Simulation summary

At the DD-r²SCAN level, Ni on Hf's site in monoclinic HfO2 [P21/c] (net spin 1 μB at charge -1 and 2 μB at charge -2) (remark: the spin is unsure; such values missed their lab check) shows a Franck–Condon energy E$_{FC}$ in final charge state -1, from the ground-state geometry of initial charge state -2 of 0.99 eV, a Huang–Rhys factor S for relaxation in charge state -1 from the geometry of charge state -2 of 22, an effective phonon energy ħΩ in charge state -1, along the -1/-2 configuration coordinate of 39 meV, a Franck–Condon energy E$_{FC}$ in final charge state -2, from the ground-state geometry of initial charge state -1 of 1.25 eV, a Huang–Rhys factor S for relaxation in charge state -2 from the geometry of charge state -1 of 29 and an effective phonon energy ħΩ in charge state -2, along the -1/-2 configuration coordinate of 38 meV.